Calculated properties

orthorhombic CrVO4 (space group Cmcm), (110) surface, 13.9 Å film by PBE => electron affinity 4.7 eV